formula; space group; theory; result
C18H14Cl2N2O2; P-1, triclinic; r²SCAN+rVV10 shifted to the HSE06 gap; "direct absorption onset at α = 1 μm⁻¹ 4.23 eV; calculated excess of the optical onset over the energy gap 0.03 eV; direct absorption onset at α = 10 μm⁻¹ 4.52 eV; direct absorption coefficient at 589 nm 0.00 per μm; η_max of an ideal 0.5 μm thick solar cell (direct transitions only) 0.0 %"
Rb2BaThSe4; P2/m, monoclinic; r²SCAN + spin-orbit coupling; r2SCAN gap with SOC 2.26 eV